Computed values

When the (01-1) surface of CuV2O6 in P-1, No. 2 is calculated with r2SCAN+U, the surface formation energy is 0.50 J m-2.
We ran DFT-HSE06 on CsTbZnSe3 in Cmcm, No. 63 (remark: 4f levels left out) and found that its computed direct band gap is 3.08 eV and its computed Eg (with SOC) is 2.96 eV.